Simulation summary

beta-silicon nitride, Ir_Si center, charge -1, spin 1, about Cs symmetry, nucleus: N with 3 Si at 1.71 to 1.75 Å, 4.51 Å from the atom with the most spin, mean of 2 alike | r²SCAN on HSE06 geometries (remark: the ground state is unsure) | quadrupole coupling eQVzz/h of ¹⁴N -2.27 MHz | net spin on the atom (in its Voronoi cell) 0.014 electrons
wurtzite GaN [P63mc], Ca on Ga's site next to Ca on Ga's site, charge -1, spin 1/2, about Cs symmetry, nucleus: N with 2 Ga at 1.91 Å and 2 Ca at 2.24 to 2.29 Å, with the most spin | r²SCAN on HSE06 geometries | quadrupole coupling eQVzz/h of ¹⁴N 4.73 MHz | net spin on the atom (in its Voronoi cell) 0.762 electrons
wurtzite AlN [P63mc], Hf on Al's site next to O on N's site, charge +1, spin 1/2, about C1 symmetry, nucleus: N with 4 Al at 1.88 to 1.90 Å, 3.61 Å from the atom with the most spin | DD-PBE0 on HSE06 geometries (remark: the sign means little, as η is near 1) | quadrupole coupling eQVzz/h of ¹⁴N -0.22 MHz
Si2N2O [Cmc21], Ni on Si's site, charge -2, spin 1, about C1 symmetry, nucleus: N with 2 Si at 1.64 to 1.65 Å and 1 Ni at 1.93 Å, 1.93 Å from the atom with the most spin | DD-PBE0 on HSE06 geometries (remark: the sign means little, as η is near 1) | quadrupole coupling eQVzz/h of ¹⁴N 1.10 MHz
BN (boron nitride) [F-43m, #216], C_N-Mg_B, charge +1, spin 1/2, about C1 symmetry, nucleus: N with 3 B at 1.50 to 1.52 Å and 1 Mg at 1.86 Å, 2.91 Å from the atom with the most spin | r²SCAN on HSE06 geometries (remark: probably depends on the cell's size) | quadrupole coupling eQVzz/h of ¹⁴N -2.69 MHz | net spin on the atom (in its Voronoi cell) 0.057 electrons